Simulation summary

When substitutional Li on the Ti site in amorphous Ti42C17N41 (mean of the per-site values) is calculated with RPBE on r2SCAN geometries (remark: not checked against measurements; a learned potential made the glass), the substitution energy relative to bulk Li and bulk Ti is 1.88 eV. When a surface O atom (bonded to Si, and to Hf of the adsorbate; 0.1 Å above the adsorbate-free surface's top heavy atom) beside the adsorbed product of the step O-Hf(MeCp)2(OMe)* + H2O → O-Hf(MeCp)2(OH)* + MeOH (earlier: Hf(MeCp)2Me(OMe) binds at O-H and loses Me as CH4) on α-cristobalite SiO2(101) with 4.9 single silanols per nm² (coverage 0.61 per nm²) is calculated with r2SCAN on r2SCAN+rVV10 geometries (remark: the product may have lower forms), the Bader atomic charge q(O) in the electronic ground state is -1.46 e and the Bader charge of O with the core hole (hole charge included) is -0.84 e. We ran PBE0-D3(BJ)/SMD//B3LYP-D4 with 12 explicit outer waters on the aqueous half-reaction [Cu(CH3O3S)(H2O)5]⁺ + e⁻ ⇌ [Cu(CH3O3S)(H2O)3] + 2 H2O (ligand, in any protonation state: methanesulfonate) (remark: the method's mean absolute error on like measurements is 0.19 V) and found that its standard reduction potential E° versus the standard hydrogen electrode is 0.20 V. We ran transition-state theory with Eckart tunneling on r2SCAN-D4//ωB97X-D3(BJ) on the gas-phase protolysis Rh(acac)(cod) + HCl → Rh(cod)Cl + Hacac (Hacac: acetylacetone (enol), acac: acetylacetonate, cod: 1,5-cyclooctadiene) (remark: the same calculation in ωB97M-V missed its lab check on rates) and found that its log10(k∞/cm³ molecule⁻¹ s⁻¹) at 100 °C is -15.6, its log10(k∞/cm³ molecule⁻¹ s⁻¹) at 200 °C is -15.1, its log10(k∞/cm³ molecule⁻¹ s⁻¹) at 300 °C is -14.8 and its log10(k∞/cm³ molecule⁻¹ s⁻¹) at 400 °C is -14.5. We ran ωB97X-D3(BJ) on gaseous RuO2I2⁺ (doublet, rearranged, cation of: diiododioxoruthenium) and found that its charge on the Ru atom from Hirshfeld population analysis (HPA) is 0.71 e, its Hirshfeld atomic charge of each O is -0.18 e, its Hirshfeld atomic charge of each I is 0.32 e, its Hirshfeld spin on Ru is 0.07, its per-atom O Hirshfeld spin population is 0.04 and its per-atom I Hirshfeld spin population is 0.43. When NiSi (space group Pmmn) (with lattice parameters ordered a < b) is calculated with DFT (r2SCAN) (remark: not checked against measurements), the PDOS_Ni-s(EF)/ΣPDOS(EF) is 2 %, the Ni p-orbital share of the PDOS at EF is 4 %, the Ni-d fraction of the projected DOS at the Fermi energy is 52 %, the PDOS_Si-s(EF)/ΣPDOS(EF) is 10 %, the Si p-orbital share of the PDOS at EF is 31 % and the Si-d fraction of the projected DOS at the Fermi energy is 1 %. When gaseous Rh(O2CH)2⁺ (cation of: bis(formato)rhodium) is calculated with ωB97M-V//ωB97X-D3(BJ) (remark: a ground state's spin is unsure), the multiplicity of the most stable spin state is 1. We ran r2SCAN with semicore states on an O atom (bonded to 1 In, 1 Ga and 1 Zn at 1.83 to 2.08 Å) (the higher in coupling of 2 such) in amorphous indium gallium zinc oxide with an atomic ratio of In:Ga:Zn = 2:1:1 (pristine structure from quench run 5) (remark: such values missed their lab check; a learned potential made the glass) and found that its ¹⁷O C_Q is 5.33 MHz. We ran LAK on r2SCAN geometries on an O atom (bonded to 3 In and 1 Zn; 2.58 Å from the defect) at interstitial H (charge +1; as a hydroxyl; nearest metals In at 2.6 Å, In at 2.6 Å, In at 2.7 Å, In at 3.1 Å and In at 3.3 Å) in amorphous indium gallium zinc oxide with an atomic ratio of In:Ga:Zn = 3:1:2 (remark: such values missed their lab check; a learned potential made the glass; the sign means little, as η is near 1) and found that its ¹⁷O C_Q is -1.12 MHz. We ran r2SCAN+rVV10//rev-vdW-DF2 on NH2NH* on Ru(0001) with C5H5 preadsorbed at 1.9 nm⁻² (surface cell area 1.59 nm²) (remark: the same calculation in rev-vdW-DF2 missed its lab check on clean surfaces; the clean surface's cell may differ in width) and found that its coverage-induced change in adsorption energy from the clean surface (positive if weaker) is 0.33 eV. We ran r2SCAN+rVV10 on one Ne atom in amorphous sp² network of BN (solute at rest in its lowest-energy site in one amorphous cell, centred 3.02 Å from the nearest atom of the solute-free host, minimum solute–host separation r(Ne–B) = 3.03 Å) (remark: the glass is a bond-switching model) and found that its highest harmonic vibrational wavenumber of the guest in the rigid glass is 90 cm⁻¹, its ω_harm of the guest (2nd highest mode, fixed host) is 50 cm⁻¹ and its 3rd highest harmonic vibrational wavenumber of the guest in the rigid glass is 30 cm⁻¹. When the dissociation of [WOF4(OH)]⁻ into [WO2F4]²⁻ and H⁺ in water is calculated with ωB97M-V/C-PCM//B3LYP-D4 with no outer waters and a literature proton hydration energy (remark: the same calculation in ωB97M-V/SMD missed its lab check), the acid ionization constant (pK_a) at 25 °C is 3.1. We ran optB88-vdW//r2SCAN+rVV10 on the reaction O-H* + RuO4 → O-RuO3(OH)* on amorphous Si2N2O with 1.7 NH2, 3.4 OH and 3.4 NH per nm² (1.18 nm² cell) (remark: r2SCAN+rVV10 missed its lab check on barriers; an electron probably moves on adsorption; its edge-sharing tetrahedra may be unusually reactive; one patch of a glass that a learned potential made; the slab has a lower form) and found that its barrier height measured from the adsorbed state is 1.03 eV. When the gas-phase dissociative electron attachment e⁻ + Ta(NtBu)(NH2)2 → Ta(NtBu)(NH2) + NH2⁻ is calculated with r2SCAN-D4//ωB97X-D3(BJ) (remark: not checked against measurements), the 0 K thermochemical limit for the reaction is 4.01 eV. We ran DFT (r2SCAN) on a metal with a share of the trapped electrons at interstitial H (charge -1; with two electrons trapped on metals) in amorphous gallium zinc oxide with an atomic Ga:Zn ratio of 1:1 (remark: such values missed their lab check; a learned potential made the glass; some sites may ionize in a larger cell; most sites include a lasting rearrangement of the glass; most sites are probably less stable than at charge +1) and found that its absolute ⁷¹Ga C_Q (highest of 6 sites where that metal is Ga) is 38.5 MHz and its 1σ spread in the absolute ⁷¹Ga quadrupole coupling constant C_Q across 6 sites where the atom is Ga is 7.1 MHz. We ran r2SCAN+rVV10 on the reaction B-O + HF → B-F + H-O of one molecule with one B-O bond in borophosphosilicate glass (Si28B6P4O75, B:P:Si = 3:2:14) (at one 1.35 Å bond selected for low product energy, attacked B coordinated by 3 O, leaving O by 1 B and 1 Si, B–O–Si angle 134°) (remark: this method missed its lab check on reaction energies; the glass is a bond-switching model; the attacked bond doesn't fully break) and found that its overall reaction energy from the free gas molecule and guest-free glass to the product (negative if downhill) is -1.16 eV. When an In atom (bonded to 6 O; 2.61 Å from the defect) at interstitial H (charge +1; as a hydroxyl; nearest metals Zn at 2.4 Å, Zn at 2.5 Å, In at 2.6 Å, Ga at 2.9 Å and In at 3.0 Å) in melt-quenched amorphous InGaZnO4 (quench rate 3 K/ps) is calculated with DFT (r2SCAN) (remark: such values missed their lab check, which had only other elements; a learned potential made the glass; includes a lasting rearrangement of the glass), the C_Q (e²qQ/h) of ¹¹⁵In is 202 MHz and the EFG asymmetry parameter η is 0.86. We ran rev-vdW-DF2 on the reaction Al(EtCp)I2* → Al(EtCp)I* + I* on Al/Co-terminated CoAl(110) (remark: this method missed its lab check; the barrier may be far too high, as the path may not begin at the reactant's lowest pose) and found that its TS energy vs. gas-phase reactant is -3.54 eV. When trimethylindium adsorbed on a full inhibitor layer of aniline (bound by aniline → C6H6N* + ½ H2; 2.6 per nm²), less one molecule per cell, on bare molybdenum(110) (1.54 nm² supercell) is calculated with transition-state theory on optB88-vdW//r2SCAN+rVV10 (remark: not checked against measurements; with estimated vibrations), the Arrhenius E_des for intact molecular desorption at 250 °C is 1.97 eV, the log10 of the molecular desorption rate constant in s⁻¹ at 150 °C is -4.8, the log10 of the molecular desorption rate constant in s⁻¹ at 250 °C is -0.3 and the log10 of the molecular desorption rate constant in s⁻¹ at 350 °C is 2.8. When a silicon dangling bond with three oxygen back bonds near the interface between SiO2 and Si(001) (model 4) (3.3 Å into the amorphous SiO2 from interface 1, total charge 0, reaction: Si• + H2 → Si-H + H) is calculated with hybrid DFT (HSE06) (remark: one path at one site in one model; the products have a lower arrangement; this method missed its lab check), the EFS − E(DB⁰) − E(H2, gas) is 0.39 eV. We ran RPBE//rev-vdW-DF2 on the (210) surface of CoSi (space group P213) (outer planes as cut: CoSi/CoSi/CoSi/Si at depths of 0.0/1.4/1.6/1.7 Å) (remark: not checked against measurements) and found that its electron work function is 4.28 eV. Experimentally, CoSi (P213) has a work function of 4.87 eV (polycrystal). When Si2H6(ads) on Si-terminated t-MoSi2(112) (Mo precoverage = 19.4 nm⁻²) (surface cell area 1.24 nm²) is calculated with rev-vdW-DF2 (remark: this method missed its lab check on clean surfaces; the surface itself rearranges; the layer rearranges into a lower form than its reference; an adsorbed state may be short-lived; it may split as it lands), the adsorption energy E_ads (negative = bound) is -3.32 eV. When In(acac)3 adsorbed on hydroxylated β-Ga2O3(010), with 5.8 terminal OH and 5.8 bridging OH per nm² (coverage 0.49 per nm², intact) is calculated with r2SCAN+rVV10 (remark: partly dissociated, with a bond stretched by over 18%), the shortest O-Ga bond length between adsorbate and surface is 2.16 Å, the shortest In-O bond length between adsorbate and surface is 2.11 Å, the shortest H···O hydrogen-bond distance (surface O-H donor) is 1.82 Å, the maximum change in In–O bond length upon adsorption is 1.313 Å, the maximum change in C–O bond length upon adsorption is 0.034 Å and the largest change in C-C bond length on adsorption is -0.028 Å. When the surface reaction TiNCl2_ads → TiNCl_ads + Cl_ads on TiN(100), N/Ti termination is calculated with rev-vdW-DF2, the Ti–Cl distance in the transition state, breaking bond is 3.98 Å, the rigid-slab imaginary frequency at the first-order saddle point, given as a positive number is 53 cm⁻¹, the net QTAIM charge on the adsorbate in the transition state is -0.95 e and the zero-point energy correction to the forward activation energy is -0.02 eV. We ran transition-state theory on HSE06-D3(BJ)//r2SCAN+rVV10 on tricarbonyl(trimethylenemethane)ruthenium adsorbed on a full inhibitor layer of (dimethylamino)trimethylsilane (bound by SiMe3(NMe2) + H* → SiC3H9* + C2H7N; 2.7 per nm²), less one molecule per cell, on amorphous WO3 with 4.1 OH per nm² (a model of tungsten's native oxide) (1.46 nm² cell, gas at 10 Pa) (remark: not checked against measurements; one patch of a glass that a learned potential made; with estimated vibrations) and found that its lg θeq for molecular adsorption at 250 °C, with no reactions considered is -6.6. When the gas-phase ligand exchange Pt(MeCp)(CH3)3 + SiH3N(CH3)2 → Pt(N(CH3)2)(MeCp)(CH3)2 + SiH3CH3 is calculated with ωB97X-D3(BJ), the ΔrS(298 K, 1 bar) is -46.3 J/(mol K) and the ZPE contribution to the enthalpy of reaction is -0.3 kJ mol⁻¹. We ran r2SCAN+rVV10 on a free-standing (111) film of 5 cation layers cut from monoclinic (P21/c) Hf0.5Zr0.5O2 (Hf and Zr in alternate planes, with 2 H2O taken up on each face per 49 Å² cell) (remark: not checked against measurements; sensitive to the arrangement of H) and found that its interlayer relaxation between cation layers 1 and 2 relative to the bulk (numbered from the surface with the higher vacuum level) is 0.4 %, its interlayer relaxation between cation layers 2 and 3 relative to the bulk (numbered from the surface with the higher vacuum level) is 0.2 %, its interlayer relaxation between cation layers 3 and 4 relative to the bulk (numbered from the surface with the higher vacuum level) is 0.2 % and its interlayer relaxation between cation layers 4 and 5 relative to the bulk (numbered from the surface with the higher vacuum level) is 0.3 %. When polar orthorhombic Hf0.5Zr0.5O2 (space group 29) with cation-site Sr at 3.12% and compensating O vacancies on 1.56% of the O sublattice ((001) film, equibiaxial strain -2%, one SQS realization, cell contents Zr16Hf15SrO63) is calculated with r2SCAN+rVV10, the density ρ is 8.261 g cm⁻³ and the effective frequency of the polar lattice vibrations is 321 cm⁻¹. When an ordered monolayer of the thiol C6H6S (R-SH → RS* + ½ H2, R = phenyl) on (111) face of bare platinum (areal density 5 nm⁻², 2-molecule supercell) is calculated with rev-vdW-DF2 (remark: this kind of calculation missed its lab check), the height of the monolayer's topmost atom above that of the uncoated surface, excluding hydrogen atoms is 5.7 Å. We ran rev-vdW-DF2 on the reaction BBB* → B2* + B* on Si-terminated C54-TiSi2(111) (remark: not checked against measurements; the surface itself rearranges) and found that its ΔrE for separately adsorbed species is -0.21 eV. We ran B3LYP-D4/C-PCM with no outer waters on the aqueous species Sb(OH)(H2O)4²⁺ (distorted SPY-5, singlet) and found that its bond length r(O-H) at the H bearing the most positive charge is 0.974 Å, its zero-point vibrational energy is 291.0 kJ mol⁻¹ and its number of atoms coordinated to Sb is 5. We ran PBE0-D3(BJ)//ωB97X-D3(BJ) on the splitting of a free TiCl3(OCH2CF3) molecule into neutral TiCl2(OCH2CF3) and Cl fragments (remark: not checked against measurements) and found that its BDE at 0 K is 3.89 eV.